Calculated properties

A surface Zr atom (bonded to 6 O, and to F of the adsorbate; 1.5 Å below the adsorbate-free surface's top heavy atom) beside intact adsorbed ClF3 on hydroxylated monoclinic ZrO2(-111), with 4.5 bridging OH per nm² (coverage 0.75 per nm²) was studied in PBEsol ΔSCF on r2SCAN+rVV10 geometries (remark: its lab check passed, but had no case like this; at best metastable, as a reacted form is lower; less sure for a transition metal in a compound), where its core-level Zr 3d5/2 binding-energy shift (relative to the substrate's own line) equals -0.04 eV.
Within PBEsol ΔSCF on r2SCAN+rVV10 geometries, a Zr atom (bonded to 4 N, and to Ni and Si of the surface) of intact adsorbed Zr(NEtMe)4 on clean NiSi(010) slab (Miller indices referred to the Pnma cell with b shortest) (coverage 0.44 per nm²) (remark: not checked against measurements; the thin slab distorts; the surface is metastable, as it has a lower form; partly dissociated, with a bond stretched by over 18%; less sure for a transition metal in a compound) is found to have a core-level Zr 3d5/2 binding-energy shift (relative to Zr bonded to 4 N in gaseous Zr(NEtMe)4, after adding the adsorbate-free surface's work function) of 0.26 eV.
Within HSE06 ΔSCF on r2SCAN+rVV10 geometries, a Zr atom (in C9H17N2Zr; bonded to 2 N and 5 C, and to 2 N and Al of the surface) of reacted ZrCp(NMe2)3 (split into C9H17N2Zr (on Al and N) and C2H6N (on Al)) on bare AlN(10-10) (coverage 0.59 per nm²) (remark: not checked against measurements; other products may be lower; less sure, as electrons probably drifted into a level that the hole pulls down; less sure for a transition metal in a compound) is found to have a core-level Zr 3d5/2 binding-energy shift (relative to Zr bonded to 3 N and 5 C in gaseous ZrCp(NMe2)3) of 1.36 eV.
Within HSE06 ΔSCF on r2SCAN+rVV10 geometries, a Zr atom (in Cl3Zr; bonded to 3 Cl, and to 3 O of the surface) of reacted ZrCl4 (split into Cl3Zr (on Ga and O) and Cl (on Ga)) on beta-Ga2O3 (010) (clean surface) (coverage 0.73 per nm²) (remark: not checked against measurements; the surface is metastable, as it has a lower form; other products may be lower; less sure for a transition metal in a compound) is found to have a core-level Zr 3d5/2 binding-energy shift (relative to Zr bonded to 4 Cl in gaseous ZrCl4) of -1.84 eV.